NH₃* + Cl* → NH₂* + HCl* on Mo(110) (5.3 Cl/nm² precoverage), A = 1.12 nm²; r2SCAN+rVV10//rev-vdW-DF2 (remark: the same calculation in rev-vdW-DF2 missed its lab check on clean surfaces' barriers; the layer rearranges into a higher form than its reference, and a lower one may exist; a lower minimum lies just before the saddle); E_act vs. separately adsorbed reactants: 1.73 eV
step in which adsorbed CH₂C(CH₂)CH₂O and adsorbed O react to give adsorbed CH₂C(CH)CH₂O and adsorbed OH on Ru(101̄5); optB88-vdW//rev-vdW-DF2 (remark: the same calculation in rev-vdW-DF2 missed its lab check); E_act vs. separately adsorbed reactants: 1.79 eV
the reaction Ir(EtCp)(cod)* + O* → Ir(EtCp)* + cyclo[CH(O)CH2CH2CHCHCH2CH2CH]* on Ir(111), cod: 1,5-cyclooctadiene; rev-vdW-DF2 (remark: this method missed its lab check; the path may rise further; only an estimate, as no saddle converged); E_act vs. separately adsorbed reactants: 0.31 eV
the reaction RhCp(CO)2* + O* → Rh(CO)2* + cyclo[CH(O)CHCHCHCH]* on Rh(111) precovered with 10.2 O per nm², 1.57 nm² cell; rev-vdW-DF2 (remark: this method missed its lab check on clean surfaces' barriers; the barrier may be far too high, as the path may not begin at the reactant's lowest pose; the layer rearranges into a higher form than its reference, and a lower one may exist; the barrier may be too low, as DFT didn't follow the whole path; only an estimate, as no saddle converged); E_act vs. separately adsorbed reactants: 3.13 eV